| formula | space group | method | calculated direct gap E_g^dir [eV] |
|---|---|---|---|
| CsYNb2O7 | Amm2 | r2SCAN | 2.82 |
| CoCuO7P2 | P1, No. 1 | r2SCAN+U | 1.36 |